Computed values

Sn<sub>2</sub>Rh (Cmce, No. 64), structure optimized with r2SCAN, axes chosen so that a > c > b
functional: LAK
mean Fermi velocity v<sub>F</sub>: 6.96 ×10⁵ m/s

RuTaTe<sub>4</sub> (Pmn2<sub>1</sub>, No. 31), r²SCAN geometry, a < b < c setting
functional: LAK
remark: without dispersion, so weakly bound layers or chains may lie too far apart
mean Fermi velocity v<sub>F</sub>: 2.97 ×10⁵ m/s

Au<sub>2</sub>CaGe<sub>2</sub> (I4/mmm, No. 139), r2SCAN-relaxed structure
functional: r²SCAN+SOC
mean Fermi velocity v<sub>F</sub>: 9.66 ×10⁵ m/s

SrSn3 (R-3m), r2SCAN structure
functional: r²SCAN+SOC
mean Fermi velocity v<sub>F</sub>: 5.89 ×10⁵ m/s

Ru<sub>2</sub>LaAs<sub>2</sub> (I4/mmm, No. 139), r2SCAN-relaxed structure
functional: PBEsol
mean Fermi velocity v<sub>F</sub>: 5.03 ×10⁵ m/s

InNi<sub>2</sub>Zr<sub>2</sub> (P4/mbm, No. 127), r2SCAN-relaxed structure
functional: LAK
mean Fermi velocity v<sub>F</sub>: 4.23 ×10⁵ m/s

GaZr<sub>2</sub> (I4/mcm, No. 140), r2SCAN-relaxed structure
functional: HSE06
mean Fermi velocity v<sub>F</sub>: 4.81 ×10⁵ m/s

Mo2OsB2 (Pnnm), r2SCAN structure, axes c < a < b
functional: LAK
mean Fermi velocity v<sub>F</sub>: 3.74 ×10⁵ m/s

ilmenite silver bismuthate, r2SCAN-relaxed structure
functional: r²SCAN
remark: its Fermi surface is small, so slight doping could change this greatly
mean Fermi velocity v<sub>F</sub>: 2.37 ×10⁵ m/s

Cd<sub>2</sub>Lu (P6/mmm, No. 191), r2SCAN-relaxed structure
functional: LAK
remark: the lattice has imaginary phonons at 295 K in one or more functionals
mean Fermi velocity v<sub>F</sub>: 8.01 ×10⁵ m/s

Pt<sub>8</sub>Ti (I4/mmm, No. 139), r2SCAN-relaxed structure
functional: PBEsol
mean Fermi velocity v<sub>F</sub>: 5.15 ×10⁵ m/s

Co<sub>2</sub>YSi<sub>2</sub> (I4/mmm, No. 139), r2SCAN-relaxed structure
functional: HSE06
mean Fermi velocity v<sub>F</sub>: 7.81 ×10⁵ m/s

GaPdLu (Pnma, No. 62), structure optimized with r2SCAN, axes chosen so that c > a > b
functional: r²SCAN+SOC
mean Fermi velocity v<sub>F</sub>: 5.41 ×10⁵ m/s

SrPdSn3 (I4mm), r2SCAN structure
functional: r²SCAN+SOC
mean Fermi velocity v<sub>F</sub>: 8.16 ×10⁵ m/s

tetragonal pentavanadium trisilicide, r2SCAN-relaxed structure
functional: PBEsol
mean Fermi velocity v<sub>F</sub>: 1.99 ×10⁵ m/s

Zr7P4 (C2/m), r2SCAN structure, axes b < c < a
functional: LAK
mean Fermi velocity v<sub>F</sub>: 2.73 ×10⁵ m/s

In<sub>2</sub>Mg<sub>5</sub> (Ibam, No. 72), r2SCAN-relaxed structure, c < a < b
functional: HSE06
mean Fermi velocity v<sub>F</sub>: 9.61 ×10⁵ m/s

KCu2Se2 (I4/mmm), r2SCAN structure
functional: r²SCAN
mean Fermi velocity v<sub>F</sub>: 3.45 ×10⁵ m/s

In<sub>2</sub>Pd<sub>8</sub>Se (P4/mmm, No. 123), r2SCAN-relaxed structure
functional: r²SCAN
mean Fermi velocity v<sub>F</sub>: 5.03 ×10⁵ m/s

Co<sub>2</sub>MoB<sub>4</sub> (Immm, No. 71), r²SCAN geometry, a < b < c setting
functional: LAK
mean Fermi velocity v<sub>F</sub>: 4.62 ×10⁵ m/s

In<sub>2</sub>Au<sub>2</sub>Ba (Pnma, No. 62), structure optimized with r2SCAN, axes chosen so that c > a > b
functional: r²SCAN
mean Fermi velocity v<sub>F</sub>: 5.17 ×10⁵ m/s

In<sub>2</sub>PtCa (Cmcm, No. 63), r2SCAN-optimized geometry with lattice parameters a < c < b
functional: LAK
mean Fermi velocity v<sub>F</sub>: 7.79 ×10⁵ m/s

MgNiGe (Pnma), r2SCAN structure, axes b < a < c
functional: r²SCAN
mean Fermi velocity v<sub>F</sub>: 6.06 ×10⁵ m/s

Pd3Ga7 (Im-3m), r2SCAN structure
functional: PBEsol
mean Fermi velocity v<sub>F</sub>: 9.19 ×10⁵ m/s

Ir<sub>3</sub>La (R-3m, No. 166), r2SCAN-relaxed structure
functional: r²SCAN+SOC
mean Fermi velocity v<sub>F</sub>: 2.17 ×10⁵ m/s

CrP2 (C2/m), r2SCAN structure, axes b < c < a
functional: LAK
mean Fermi velocity v<sub>F</sub>: 3.61 ×10⁵ m/s

HfRh3 (Pm-3m), r2SCAN structure
functional: LAK
mean Fermi velocity v<sub>F</sub>: 5.86 ×10⁵ m/s

AlNi<sub>8</sub>Lu<sub>3</sub> (P6<sub>3</sub>/mmc, No. 194), r2SCAN-relaxed structure
functional: LAK
mean Fermi velocity v<sub>F</sub>: 2.21 ×10⁵ m/s

Hf<sub>3</sub>As<sub>2</sub> (Pnma, No. 62), structure optimized with r2SCAN, axes chosen so that a > c > b
functional: LAK
mean Fermi velocity v<sub>F</sub>: 3.61 ×10⁵ m/s

TlPd<sub>5</sub>Se (P4/mmm, No. 123), r2SCAN-relaxed structure
functional: r²SCAN+SOC
mean Fermi velocity v<sub>F</sub>: 4.54 ×10⁵ m/s

KIn4 (I4/mmm), r2SCAN structure
functional: LAK
mean Fermi velocity v<sub>F</sub>: 10.4 ×10⁵ m/s

ZnHf<sub>2</sub> (I4/mmm, No. 139), r2SCAN-relaxed structure
functional: r²SCAN
mean Fermi velocity v<sub>F</sub>: 4.84 ×10⁵ m/s